Calculated properties

Formula, Case, Method, Remark, Result
hydrogen outdiffusion at the molybdenum (111) surface, "1.9 H atoms/nm², from the most stable subsurface site within 2.15 Å of the surface to the most stable surface site, tunneling neglected", BEEF-vdW + harmonic transition-state theory on rescaled rev-vdW-DF2 geometries and vibrations, "the same calculation in rev-vdW-DF2 missed its lab check; run without spin, though it may be magnetic", log₁₀[k(200 °C)/s⁻¹] 9.4; log₁₀[k(300 °C)/s⁻¹] 10.1; log₁₀[k(400 °C)/s⁻¹] 10.6
diffusion of subsurface F toward the Si-terminated tetragonal MoSi₂(112) surface, "adsorbed fluorine at 9.7 atoms per nm² (8 per cell), only the most loosely bound atom below the surface, moving from its most favorable site between 2.15 and 4.3 Å deep to the most favorable one at most 2.15 Å deep", r2SCAN+rVV10 + harmonic transition-state theory on rescaled rev-vdW-DF2 geometries and vibrations, "not checked against measurements; a whole plane shifted sideways, so it may depend on the slab's size; a lower route may have been missed", log₁₀[k(200 °C)/s⁻¹] 6.7; log₁₀[k(300 °C)/s⁻¹] 7.8; log₁₀[k(400 °C)/s⁻¹] 8.6
O migration at Pt(111) (toward the bulk), "weakest-bound atom of a 10.6 atoms/nm² O adlayer (5 per supercell), from its preferred adsorption site to its preferred subsurface site in the top 2.15 Å, others still adsorbed", BEEF-vdW + harmonic transition-state theory on rescaled rev-vdW-DF2 geometries and vibrations, "not checked against measurements; the layer reconstructs the surface, and other reconstructions may be lower", log₁₀[k(200 °C)/s⁻¹] -4.2; log₁₀[k(300 °C)/s⁻¹] -1.2; log₁₀[k(400 °C)/s⁻¹] 1.0
inward diffusion of B at the Sc-terminated ScSi(010) surface, "axes c < a < b, 1.7 B atoms/nm², from its most stable site on the surface to that up to 2.15 Å deep", RPBE + harmonic transition-state theory on rescaled rev-vdW-DF2 geometries and vibrations, not checked against measurements, log₁₀[k(200 °C)/s⁻¹] 7.1; log₁₀[k(300 °C)/s⁻¹] 8.0; log₁₀[k(400 °C)/s⁻¹] 8.6
inward hopping of F atoms at the TiSi(210) surface with Si/Ti termination, "axes b < c < a, the most weakly bound atom of an adsorbed layer of 5.1 F atoms/nm² (5 per cell), with the others left on the surface, from its most stable site on the surface to that up to 2.15 Å deep", rev-vdW-DF2 + harmonic transition-state theory, not checked against measurements, log₁₀[k(200 °C)/s⁻¹] -9.9; log₁₀[k(300 °C)/s⁻¹] -6.0; log₁₀[k(400 °C)/s⁻¹] -3.3
inward diffusion of N at the Co/Si-terminated CoSi(100) surface, "the most weakly bound atom of an adsorbed layer of 5.1 N atoms/nm² (4 per cell), with the others left on the surface, from its most stable site up to 2.15 Å deep to that 2.15 to 4.3 Å deep", rev-vdW-DF2 + harmonic transition-state theory, "not checked against measurements; magnetic, but relaxed without spin; the saddle leads to a state with another adatom moved", log₁₀[k(200 °C)/s⁻¹] -14.9; log₁₀[k(300 °C)/s⁻¹] -10.0; log₁₀[k(400 °C)/s⁻¹] -6.5
"boron-doped amorphous silica (4 B per 15 Si, Si₃₀B₈O₇₂ supercell)", "reaction Si-O + NH3 → Si-NH2 + H-O of one molecule with one Si-O bond, at one 1.62 Å bond selected for a low transition-state energy, attacked Si coordinated by 4 O, leaving O by 1 B and 1 Si, Si–O–B angle 126°", transition-state theory on r2SCAN+rVV10, "not checked against measurements; the glass is a bond-switching model; may be several orders of magnitude too high; the highest of 2 saddles; rough, as the saddle's unstable mode wasn't resolved; a higher saddle may lie on the way; no tunnelling or back reaction", "common logarithm of the rate constant in s⁻¹ at T = 25 °C, given a molecule neighboring the bond -3.9; log10 of the rate in s⁻¹, normalized per bond, at the equilibrium gas loading for 1 bar and 25 °C -7.6"
inward diffusion of F at the Si/Ti-terminated Ti5Si3(0001) surface, "the most weakly bound atom of an adsorbed layer of 10.4 F atoms/nm² (5 per cell), with the others left on the surface, from its most stable site up to 2.15 Å deep to that 2.15 to 4.3 Å deep", rev-vdW-DF2 + harmonic transition-state theory, not checked against measurements, log₁₀[k(200 °C)/s⁻¹] -2.7; log₁₀[k(300 °C)/s⁻¹] 0.0; log₁₀[k(400 °C)/s⁻¹] 1.8